crystal & case & method & m(SiCl) within the atomic spheres at t = 9.44 fs [μ_B] & m(SiCl) within the atomic spheres at t = 19.54 fs [μ_B] & m(SiCl) within the atomic spheres at t = 32.53 fs [μ_B] & m(SiCl) within the atomic spheres at t = 47.57 fs [μ_B] & m(SiCl) within the atomic spheres at t = 65.17 fs [μ_B] & m(SiCl) within the atomic spheres at t = 84.97 fs [μ_B] \\
\hline
Si(100)-(2×1) surface with one OH and one H per dimer (all OH on one side of the dimer row) after substitution of Cl for OH at 3.4 sites/nm² & recoil ejection of SiCl from the surface, single trajectory, recoil energy 10.19 eV, whole SiCl group kicked along the outward surface normal, 3 Si–Si bonds to the surface, group's Si atom 1.95 Å below the topmost atom, 1.18 nm² cell, 0 K & r²SCAN molecular dynamics & 0.00 & 0.00 & 0.00 & 0.00 & 0.00 & 0.00 \\